SiOCN glass (H atomic fraction 11%, model stoichiometry Si₄₀O₄₀N₁₈C₁₀H₁₄), reaction Si-C + CH3OH → Si-OCH3 + H-C of one molecule with one Si-C bond, at one 1.91 Å bond picked for a low transition state, with the attacked Si bonded to 1 O and 3 C, and the leaving C to 4 Si at angles of 106°, 107° and 122° to the bond, in the product | r2SCAN+rVV10 (remark: the glass is a bond-switching model) | Si(attacked)–C(leaving) distance: 3.24 Å | separation between the Si under attack and the incoming molecule's O: 1.65 Å | distance between the O of the molecule and the transferred H: 1.86 Å | leaving C–transferred H separation: 1.09 Å